PET-OMat-S (machine-learned potential) gives MgAs2 in P2_1/m, no. 11 an average volume per atom of 23 Å3/atom. TASK predicts that CuInAl3GaO8 in R3m, no. 160 has a calculated smallest direct gap of 0.530 eV. HISS predicts that TaVSi2As2 in P4mm, no. 99 has an average DOS within approximately ±0.2 eV of the Fermi level of 0.163 states/eV per atom. r2SCAN+D3(BJ) gives Hf4Se4TeS3 in P3m1 an average volume per atom of 25 Å3/atom.